DFT results

Fe2P2O7 in P21/c | r2SCAN+U | bulk modulus 104 GPa
K₂MgZnF₆ in P4/mmm | r²SCAN | atomic volume 12.9 Å³ per atom
Ca₃ScGaSi₃O₁₂ in Ia3̄ | r2SCAN+U | crystal density 3.82 g cm⁻³ | energy relative to competing phases 5 meV atom⁻¹
HP-bismuth trioxide | HSE06 | calculated band gap 2.63 eV; vs lab value: Bi2O3 (α): band gap 2.85 eV (indirect)